Simulation summary

freestanding (-111)-oriented monoclinic Hf0.5Zr0.5O2 (P21/c) thin film with a thickness of 6 cation layers, Hf and Zr in alternate planes, bare, doped with 1 La for Hf and 1 interstitial H per 44 Å² cell, dopants in the middle layers / r2SCAN+rVV10 (remark: not checked against measurements) / dissolution energy of hexagonal La2O3 together with H2O (displaced host cations form monoclinic HfO2): 0.782 eV per La / absolute change in vacuum-level offset upon doping: 0.65 eV
free-standing (101) slab of tetragonal (P42/nmc) HfO2 with 6 cation layers, indexed on a 3.6 × 3.6 × 5.2 Å cell, bare, doped with 1 La for Hf and 1 interstitial H per 45 Å² cell, dopants in the outermost cation layer / PBEsol on r2SCAN+rVV10 geometries (remark: not checked against measurements; the doped film is only metastable) / dissolution energy of hexagonal La2O3 together with H2O (displaced host cations form monoclinic HfO2): -2.334 eV per La / change in E_vac(dopant side) − E_vac(far side) due to doping: -1.27 eV